DFT results

4-fold coordinated vacancy with a neighboring Sn atom in HfO2 at a relative chemical potential Δμ(O) of −3 eV; our DFT code (r2SCAN, Freysoldt); trap depth Et for the first electron 2.25 eV; optical depth of the first trapped electron 3.83 eV; effective electron correlation energy U -0.518 eV
threefold vacancy beside Ge and Y in ZrO2 at Δμ(O) = −3 eV; VASP (HSE06 single points, Freysoldt); trap depth Et for the first electron 1.88 eV; relaxation energy of the first added electron 1.64 eV; optical depth of the first trapped electron 3.52 eV; binding energy (BE) 1.27 eV
isolated Sn center in Y2O3:Sn for Δμ(O) = −2 eV; VASP (PBEsol, Makov-Payne); trap depth Et for the first electron 1.04 eV; relaxation energy of the first added electron 1.17 eV; optical depth of the first trapped electron 2.21 eV; effective electron correlation energy U -0.479 eV; binding energy (BE) 0.000 eV